DFT results

monoclinic SrNiSnSi (Pm, monoclinic) was studied in SevenNet-0 (machine-learned potential), where its V/N equals 21.8 A^3/atom.

Within PET-OMat-S (machine-learned potential), orthorhombic YLuS<sub>3</sub> (Cmcm, orthorhombic) is found to have a V/N of 22.1 A^3/atom.

Within HSE06, orthorhombic Sc<sub>6</sub>Zn<sub>2</sub>Cd<sub>3</sub>Si (Amm2, orthorhombic) is found to have a V/N of 20.2 A^3/atom.

Within PBEsol, tetragonal Ra<sub>2</sub>SH<sub>2</sub> (I4/mmm, tetragonal) is found to have a V/N of 23.9 A^3/atom.

orthorhombic HfZr<sub>2</sub>PtAu<sub>2</sub>Al<sub>3</sub> (Amm2, orthorhombic) was studied in PBEsol, where its V/N equals 17.8 A^3/atom.

Within r2SCAN, Ta2Pd (Fmmm) is found to have a V/N of 16.7 A^3/atom.

Cu2TiSeTe2 (Cmc21) was studied in PBEsol, where its V/N equals 20.4 A^3/atom.

triclinic Zr<sub>3</sub>GeS<sub>2</sub>Se<sub>6</sub> (P1, triclinic) was studied in rev-vdW-DF2, where its V/N equals 24.7 A^3/atom.

Within SG4, tetragonal NiAu<sub>2</sub>Zn<sub>3</sub> (P4/mmm, tetragonal) is found to have a V/N of 14.1 A^3/atom.

Within r2SCAN, orthorhombic LiCu<sub>6</sub>Al (Amm2, orthorhombic) is found to have a V/N of 11.9 A^3/atom.

triclinic Zn<sub>2</sub>SiGeP<sub>3</sub>Sb (P1, triclinic) was studied in optPBE-vdW, where its V/N equals 22.2 A^3/atom.

Within MACE-MPA-0 (machine-learned potential), trigonal ZrNi<sub>3</sub>Zn<sub>2</sub> (P-3m1, trigonal) is found to have a V/N of 13.6 A^3/atom.